Calculated properties

Formula & Symmetry & System & Method & Remark & Result \\
\hline
trigonal Sn3S2Se & P-3m1, No. 164 & - & DFT-r2SCAN & - & second-order elastic constant C44 48.25 GPa; isotropic Poisson ratio (VRH) 0.262; polycrystalline longitudinal elastic wave velocity vl 4.251 km/s; speed of sound (shear waves, polycrystal) 2.414 km/s; Debye temperature from elastic constants 271.8 K \\
rhombohedral Rb4PtPd intermetallic & R-3m, No. 166 & on the lattice of K4PtPd & PBEsol0 & - & calculated energy gap 1.83 eV \\
trigonal Pb3GeSn2 & P3m1, No. 156 & - & DFT-r2SCAN & - & volume 36.3 Å^3/atom \\
tetragonal potassium bismuth ruthenium oxide KBiRu2O6 & P4/mmm, No. 123 & - & MACE-MPA-0 (machine-learned potential) & without LO-TO splitting & highest optical phonon frequency at Γ 676 cm-1 \\
cubic Cu3Ga intermetallic & Pm-3m, No. 221 & - & DFT (LDA) & - & electronic DOS in a window of about ±0.2 eV centered on the Fermi energy 0.280 states/eV per atom; average electron speed at the Fermi level 11.12 10⁵ m/s \\
zirconium selenide ZrSe2 & - & nanosheet & MACE-MPA-0 (machine-learned potential) & without LO-TO splitting & highest optical phonon frequency at Γ 236 cm-1 \\
rhombohedral Zn2SnGeO6 & R3, No. 146 & -0.75% biaxial strain in the (0001) plane & DFT-r2SCAN & - & CBM effective mass 0.22 m_0 \\
PbMg3S2Se2 & Cmmm & - & LDA (VWN) & doubtful & CBM effective mass 0.31 m_0 \\
rhombohedral Hf2ZrCN & R3m, No. 160 & -1.5% biaxial strain in the (0001) plane, other dimensions held & SCAN & - & electronic DOS in a window of about ±0.2 eV centered on the Fermi energy 0.677 states/eV per atom; strain energy per atom 9.340 meV atom⁻¹; mean in-plane normal stress in the tension-positive convention -7.015 GPa \\
tetragonal Nb2CN & P4/mmm, No. 123 & - & AM05 & - & volume 10.8 Å^3/atom \\
trigonal InGa3As2Sb2 & P3m1, No. 156 & +2.4% biaxial strain in the (0001) plane & HSEsol & - & calculated energy gap 0.00 eV \\
Ge2SeTe & P4/mmm & - & PET-MAD-S 1.6 (machine-learned potential) & - & second-order elastic constant C44 23.30 GPa; isotropic Poisson ratio (VRH) 0.227; polycrystalline longitudinal elastic wave velocity vl 4.218 km/s; speed of sound (shear waves, polycrystal) 2.508 km/s; Debye temperature from elastic constants 284.2 K \\